Calculated properties

crystal  system  functional  remark  result
SiH3 adsorbed on bare NiSi(010), in the setting Pnma, whose b is the shortest axis  coverage 0.89 per nm², intact  rev-vdW-DF2  may include a relaxation of the slab itself; the thin slab distorts; the surface is metastable, as it has a lower form; at best metastable, as a reacted form is lower in r2SCAN+rVV10  shortest bond from adsorbate Si to surface Ni 2.33 angstrom
SiHCl* on Ni(111)  -  rev-vdW-DF2  some starts fell apart, so it may be short-lived  shortest Si–Ni bond length between adsorbate and surface 2.18 angstrom; shortest Cl–Ni bond length between adsorbate and surface 2.43 angstrom; length of the Si–H bond in the adsorbed state 1.50 angstrom; length of the Si–Cl bond in the adsorbed state 2.21 angstrom
cyclic fragment cyclo[C(CH<sub>2</sub>CH<sub>3</sub>)(SiI<sub>2</sub>)CHCHCHCH] on Ni-terminated δ-Ni<sub>2</sub>Si(100), indexed with b < a < c  -  rev-vdW-DF2  some starts fell apart, so it may be short-lived  shortest Si–Ni bond length between adsorbate and surface 2.26 angstrom; nearest-neighbour distance from adsorbate Si to surface Si 2.85 angstrom; shortest I–Ni bond length between adsorbate and surface 2.54 angstrom; shortest C–Ni bond length between adsorbate and surface 2.06 angstrom; longest C-C bond length in the adsorbate 1.57 angstrom; length of the C–Si bond in the adsorbed state 1.94 angstrom